Formula, Symmetry, System, Method, Total energy per atom referenced to zero strain [meV/atom], Mean biaxial stress (tension positive) [GPa]
SnTiS2Se2, P3m1, "+1% biaxial strain in the (0001) plane, other dimensions held", DFT-LDA, 1.751, 1.566